Computed values

[GGA-PBEsol] VNiCo4S8 in R3m: magnetic moment = 0.07 μ_B/atom
[r²SCAN] CoRuSrO6 in P312: magnetic moment = 0.11 μ_B/atom
[r²SCAN] Pb4Ti5 in I4/mmm: magnetic moment = 0.13 μ_B/atom
[optPBE-vdW] ScMn3S4 in R-3m: magnetic moment = 0.00 μ_B/atom
[DFT-LDA] Ni6FeW in P4/mmm, under 5 GPa: magnetic moment = 0.55 μ_B/atom
[PBEsol+U] uranium(V,VI) oxide (U3O8) in Cmmm: magnetic moment = 0.18 μ_B/atom
[PBEsol+SOC] CoRuSi in P4/nmm: magnetic moment = 0.16 μ_B/atom
[r²SCAN] Cu2Ni3Ag in P-3m1: magnetic moment = 0.25 μ_B/atom
[r²SCAN] Pd4FeNi4 in I4/mmm: magnetic moment = 0.85 μ_B/atom
[DFT-LDA] Co2Pt in Fd-3m, two-up, two-down spin sequence: magnetic moment = 0.00 μ_B/atom
[PBEsol+SOC] Co2NbSi in Fm-3m: magnetic moment = 0.42 μ_B/atom
[PBEsol+U] SnB2VO6 in R-3: magnetic moment = 0.10 μ_B/atom